Calculated properties

MgTiRh [P4/nmm], compare: mixture by PBEsol → band gap calculated with the PBEsol functional 0.00 eV
Mg4TeSe3 [P-43m] by r2SCAN+rVV10 → volumetric mass density 3.46 g/cm³, signed distance to the hull of all other phases (positive above) 32 meV/atom, atomisation energy per atom 3.56 eV/atom
Cu3Sc2 [Cmcm] by r2SCAN, for its lowest face → surface formation energy per unit area 1.25 J m-2, work function Φ 3.36 eV
Al2CuTa [P4/mmm] by r²SCAN → ΔEf -0.29 eV/atom
Ni7Ta(0001) surface [P-6m2] by r²SCAN → surface formation energy 2.22 J m-2
YAsTe [Pnma] by r2SCAN+rVV10 → atomic volume 25.2 Å³ per atom
Al32Si15CTe16 [P-4] by HSEsol → ΔEf -0.19 eV/atom
IrY4Se3 [Cmmm] by r2SCAN+rVV10 → ΔEf -1.76 eV/atom
Gd4As3 [I-43d] by r2SCAN+rVV10 → B0 80 GPa
Ga2Ca2GeO7 [Cmm2] by r²SCAN → magnetic moment 0.00 μB/atom
Ga5Sc3O12 [Ia-3d], interstitial As by r2SCAN, against HSE06's band edges → donor depth below Ec 1.93 eV, acceptor CTL w.r.t. VBM 3.52 eV, ionization energy of the deepest defect level, measured from the nearer band edge 2.22 eV
Rh6La2P(111) surface [Fm-3m] by r²SCAN → surface formation energy 1.61 J m-2
Ba4LiSb3O12 [Im-3m] by HSE06 → calculated E_gap 3.51 eV
Ta3Al2N [P4132] by PBEsol → atomic volume 14.2 Å³ per atom
CoMn3Si4 [R3], interstitial Se by r²SCAN (remark: with one Si atom pushed out of its site, with the framework broken) → interstitial selenium binding energy -3.91 eV
D024 HfPd3 [P63/mmc] by r2SCAN+rVV10 → volumetric mass density 13.26 g/cm³, signed distance to the hull of all other phases (positive above) -125 meV/atom, atomisation energy per atom 5.90 eV/atom, density of states at the Fermi energy 0.15 per eV per atom